First-principles data

* Lu3InN4 (C2/m): PBEsol (remark: doubtful) theoretical largest gap near E_F 0.778 eV, theoretical HOMO-LUMO gap 0.778 eV
* zinc-blende CdS (F-43m): HSE06@PBE theoretical largest gap near E_F 2.024 eV, theoretical HOMO-LUMO gap 2.024 eV [measured: band gap 2.42 eV (sphalerite, 298 K)]
* rhombohedral Sc2InAl2N5 (scandium indium aluminum nitride) (R3m), neutral Al_In defect, 40-atom cell: r2SCAN theoretical largest gap near E_F 1.245 eV, theoretical HOMO-LUMO gap 1.245 eV
* InGa2Al3N6 (P3m1), neutral Ga vacancy (site 1 of 2), 36-atom cell: PBEsol (remark: doubtful: the moment doesn't fit the electron count, so bands are partly filled on this k-mesh) theoretical largest gap near E_F 1.158 eV, theoretical HOMO-LUMO gap 0.000 eV